Calculated properties

compound, symmetry, functional, result
barium lutetium copper selenide BaLuCuSe3, No. 63, r2SCAN+rVV10, average partial charge on barium by Bader partitioning 1.45 e; average partial charge on lutetium by Bader partitioning 1.91 e; average partial charge on copper by Bader partitioning 0.30 e; average partial charge on selenium by Bader partitioning -1.22 e
strontium silver silicide SrAgSi3, No. 107, r²SCAN, average partial charge on strontium by Bader partitioning 1.41 e; average partial charge on silver by Bader partitioning -0.64 e; average partial charge on silicon by Bader partitioning -0.26 e
strontium nickel arsenide SrNiAs, No. 109, r²SCAN, average partial charge on strontium by Bader partitioning 1.38 e; average partial charge on nickel by Bader partitioning -0.29 e; average partial charge on arsenic by Bader partitioning -1.09 e
calcium bismuth oxide Ca4Bi2O, No. 139, r2SCAN+rVV10, average partial charge on calcium by Bader partitioning 1.41 e; average partial charge on bismuth by Bader partitioning -2.03 e; average partial charge on oxygen by Bader partitioning -1.56 e
Y2Cu4GaAl3 intermetallic, No. 115, r²SCAN, average partial charge on yttrium by Bader partitioning 1.70 e; average partial charge on copper by Bader partitioning -1.61 e; average partial charge on gallium by Bader partitioning -0.33 e; average partial charge on aluminum by Bader partitioning 1.12 e
Ba6NP3, No. 148, r2SCAN+rVV10, average partial charge on barium by Bader partitioning 1.27 e; average partial charge on phosphorus by Bader partitioning -1.92 e; average partial charge on nitrogen by Bader partitioning -1.87 e
Sc3HfPt4, Pmmm, r²SCAN, average partial charge on scandium by Bader partitioning 1.68 e; average partial charge on hafnium by Bader partitioning 1.86 e; average partial charge on platinum by Bader partitioning -1.73 e
Sc2Te3, R-3c, r2SCAN+rVV10, average partial charge on scandium by Bader partitioning 1.69 e; average partial charge on tellurium by Bader partitioning -1.13 e
Sc4Ni3Cu2 intermetallic, No. 12, r²SCAN, average partial charge on scandium by Bader partitioning 1.47 e; average partial charge on nickel by Bader partitioning -1.30 e; average partial charge on copper by Bader partitioning -0.98 e
Ca2IrAu intermetallic, No. 123, r²SCAN, average partial charge on calcium by Bader partitioning 1.33 e; average partial charge on iridium by Bader partitioning -1.60 e; average partial charge on gold by Bader partitioning -1.06 e
zirconium tantalum vanadium oxide ZrTaVO6, No. 102, r2SCAN+U, average partial charge on zirconium by Bader partitioning 2.71 e; average partial charge on tantalum by Bader partitioning 3.05 e; average partial charge on vanadium by Bader partitioning 2.01 e; average partial charge on oxygen by Bader partitioning -1.30 e
radium gadolinium silver sulfide Ra2GdAg5S6, No. 12, r²SCAN, average partial charge on silver by Bader partitioning 0.33 e; average partial charge on radium by Bader partitioning 1.52 e; average partial charge on gadolinium by Bader partitioning 1.94 e; average partial charge on sulfur by Bader partitioning -1.11 e